Computed values

With r2SCAN meta-GGA, we obtain for AlNi (C2/m, No. 12) ((001) plane strained biaxially by -1.5%) a longest Ni–neighbour distance in the first coordination sphere of 2.783 Å and an out-of-plane strain ε⊥ for the (001) orientation of 1.035 %.
With HSE12s, we obtain for S6SnTiZr (R3, No. 146) ((0001) plane strained biaxially by -1%) a calculated Eg^dir of 1.959 eV.
With DFT (PBEsol), we obtain for RbLiMoO4 (P31c) (on the lattice of RbLiCrO4) a calculated energy band gap of 4.5 eV.
With MACE-MPA-0 (machine-learned potential), we obtain for AlCrHf4N2 (P-6m2, No. 187) a lowest Γ-point phonon frequency excluding acoustic modes (imaginary reported as negative) of 40.55 1/cm.
Calculations on orthorhombic bismuth selenide ((001) plane strained biaxially by +1.5%) with LAK yield a me* of 0.32 m0. Measurements on unstrained Bi2Se3 (trigonal, R-3m) find an electron mass of 0.15 m_e (density-of-states).
Calculations on Mo8Ru (I4/mmm, No. 139) with DFT-LDA (remark: doubtful: it includes the strain energy of another functional's geometry) yield a formation energy of 0.1 eV atom⁻¹.
With PET-MAD-S 1.6 (machine-learned potential), we obtain for tungsten diarsenide (Cmc2_1, No. 36) a formation energy of 0.0 eV atom⁻¹.
Calculations on AsGa6P2Sb3 (P3m1, No. 156) ((0001) plane strained biaxially by +2%) with rSCAN yield a calculated energy band gap of 0.0 eV.
With r2SCAN meta-GGA, we obtain for Ca2Ga2O5 (Ima2, No. 46) ((001) plane strained biaxially by -1%) a me* of 0.34 m0.
Calculations on MoS3Se3TiZr (R3, No. 146) with rev-vdW-DF2 yield a formation energy of -1.1 eV atom⁻¹.
Calculations on Co2IrMoSi5 (Cm, No. 8) with MACE-MPA-0 (machine-learned potential) yield a bulk modulus K of 173 GPa.
Calculations on AlMoV2 (P4_2/mmc, No. 131) with DFT (PBEsol) yield a formation energy of -0.2 eV atom⁻¹.